Computed values

Within transition-state theory on r²SCAN+rVV10, a single Al adatom at a B step (with a triangular microfacet), with In in every second site of its edge, of Al(111) (remark: this method missed its lab check on barriers; the adatom is metastable, as it's lower once it enters or rearranges the surface; the added element's arrangement is assumed) is found to have an edge-diffusion jump rate per path along the base of the step at 25 °C of 1e+07 s⁻¹, an edge-diffusion jump rate per path along the base of the step at 100 °C of 1.3e+08 s⁻¹, an edge-diffusion jump rate per path along the base of the step at 250 °C of 2.6e+09 s⁻¹ and an edge-diffusion jump rate per path along the base of the step at 400 °C of 1.3e+10 s⁻¹.

Within ωB97X-D3(BJ), the transition state of the gas-phase oxygen transfer MoO3 + CO → MoO2 + CO2 (triplet pathway) is found to have a distance between the Mo and O atoms of the bond being broken of 2.00 Å, a bond order (Mayer) of the Mo–O bond undergoing cleavage of 0.71, a length of the forming C–O bond of 1.95 Å and a Mayer's bond order for the nascent carbon-oxygen bond of 0.23.